Computed values

At the PBE level, Pb2HfRuO6 (P4/mmm) (at 5 GPa) shows a lattice constant a of 4.030 Å, a lattice constant c of 8.083 Å, a density of 9.992 g/cm³ and a mean distance to the nearest neighbour of 2.163 Å.
According to r2SCAN, EuHfP2 (R-3m, No. 166) (under an applied pressure of 1.5 GPa) has a magnetic moment of 1.69 μB/atom.